Computed values

Compound & Space group & Case & Functional & Theoretical VBM–CBM gap [eV] \\
\hline
AsAlO3 & R3m & at 6 GPa & HSE06@PBE & 5.32 \\
monoclinic PbS$_2$O$_5$ & P2$_1$/c & +3% biaxial strain in the (001) plane, other dimensions held & TPSS & 3.87 \\
Al3NO3 & R-3m & +2% uniaxial strain along [0001], other dimensions held & HSE06@PBE & 5.63 \\
calcite-type GaBO3 & R-3c & +1.2% biaxial strain in the (0001) plane & HSE06@PBE & 5.81 \\
GaBP2 & R3m & - & DFT-PBE & 0.49 \\
hexagonal CrFePd$_2$P$_2$ & P$\bar{6}$2m & - & DFT-PBEsol & 0.00 \\
monoclinic Hf$_2$ZrTiN$_4$ & C2/m & +4.5% shear strain between [001] and [010] & DFT (r2SCAN) & 0.00 \\
indium(II) selenide & - & 2D sheet & LAK & 2.07 \\
Pb4GeSe3Te2 & Cm & - & hybrid DFT (HSE06) & 0.77 \\
orthorhombic Zr$_3$N$_2$O$_3$ & Cmcm & +1% uniaxial strain along [001], other dimensions held & PBE0@PBE & 5.03 \\
trigonal InGa$_3$SeS$_3$ & P3m1 & +0.8% biaxial strain in the (0001) plane & HSE06@PBE & 1.73 \\
monoclinic HfZr$_2$TiO$_8$ & P2 & P2 order with 75% unlike pairs & DFT-PBEsol & 2.98 \\